compound	space group	case	functional	E_vac − E_F [eV]
monoclinic Ag3BiCd2O6 (1 1 0) surface	No. 12	top layer O, then Cd	r2SCAN meta-GGA	6.0